[r²SCAN] Ba2ZnGe3 (#194): percentage of solar radiation absorbed by an opaque slab = 54 %, VLT (10 nm film) = 31 %, spectral width of the indefinite-permittivity range = 0.00 eV, ⟨ε2^inter⟩ (800–2500 nm) = 13
[r2SCAN+rVV10] C14H12ClIN2O4 (#2): distance between the nearest carbon and iodine atoms = 2.06 Å